Zr2HfSb4 (space group I-42d) | Meep, on r²SCAN+rVV10 | ER of the wire-grid polarizer (WGP) at 193 nm 18.6 dB | WGP transmittance at 193 nm 31 %
Mo3Nd2O12 (space group C2/c) | Meep, on r²SCAN with the gap of HSE06 | ER of the wire-grid polarizer (WGP) at 193 nm 43.5 dB | WGP transmittance at 193 nm 27 %
beta-zirconium | Meep, on r²SCAN | ER of the wire-grid polarizer (WGP) at 193 nm 8.2 dB | WGP transmittance at 193 nm 26 %
Co (space group Im-3m) | Meep, on r²SCAN | ER of the wire-grid polarizer (WGP) at 193 nm 13.8 dB | WGP transmittance at 193 nm 25 %
Mn2CuO5 (space group C2/c), gap: HSE06, wavelength: 193, period: 100, width: 30, height: 150 | an index that was given by hand (remark: with an index that was given by hand) | ER of the wire-grid polarizer (WGP) at 193 nm 37.3 dB | WGP transmittance at 193 nm 27 % | refractive index n of the film at 193 nm 2.19 | extinction coefficient κ of the film at a wavelength of 193 nm 1.34
Heusler Co2FeSn (space group Fm-3m) | Meep, on r²SCAN | ER of the wire-grid polarizer (WGP) at 193 nm 27.1 dB | WGP transmittance at 193 nm 28 %
Bi4GaIn3 (space group P-43m) | Meep, on r²SCAN | ER of the wire-grid polarizer (WGP) at 193 nm 6.5 dB | WGP transmittance at 193 nm 26 %
Cd2Co3O8 (space group C2/m), gap: own, wavelength: 193, period: 100, width: 30, height: 150 | Meep, on r²SCAN | ER of the wire-grid polarizer (WGP) at 193 nm 14.3 dB | WGP transmittance at 193 nm 25 %